DFT results

With r2SCAN on r2SCAN+rVV10 geometries, we obtain for 2H-MoSe2 (P63/mmc) with Ta on 12.5% of the Mo sites (2.0×10²¹ cm⁻³) (bulk layered crystal, periodic array of neutral dopants, at the undoped r2SCAN+rVV10 lattice, no spin-orbit coupling) (remark: not checked against measurements) a number of delocalised holes introduced per dopant of 1.

Calculations on V-doped 2H-MoS<sub>2</sub> (P63/mmc, 12.5% of Mo sites substituted, 2.3×10²¹ cm⁻³) (bulk layered crystal, periodic array of neutral dopants, at the undoped r2SCAN+rVV10 lattice, no spin-orbit coupling) with HSE06 on r2SCAN+rVV10 geometries (remark: not checked against measurements) yield a number of delocalised holes introduced per dopant of 1 and a calculated undoped host band gap of 1.489 eV.

Calculations on InAs (F-43m) with Zn on 6.25% of the In sites (1.1×10²¹ cm⁻³) (periodic array of neutral dopants, at the undoped r2SCAN+rVV10 lattice, no spin-orbit coupling) with TASK on r2SCAN geometries (remark: not checked against measurements) yield a number of delocalised holes introduced per dopant of 1.

With r2SCAN on r2SCAN+rVV10 geometries, we obtain for 2H-MoTe2 (P63/mmc) with Ta on 12.5% of the Mo sites (1.6×10²¹ cm⁻³) (bulk layered crystal, periodic array of neutral dopants, at the undoped r2SCAN+rVV10 lattice, no spin-orbit coupling) (remark: not checked against measurements) a number of delocalised holes introduced per dopant of 1.